First-principles data

r2SCAN predicts that SrCdCu₄O₆ in Pmm2 (+3.6% biaxial strain in the (001) plane) has a lowest zone-centre optic mode frequency (negative when imaginary) of 53.45 cm-1.

HSE06 gives WAsO₄ in Amm2 a calculated E_g of 0.00 eV.